chalcopyrite InAgSe$_2$, (110) facet, thickness t = 8.6 Å by LDA => ionization energy 5.77 eV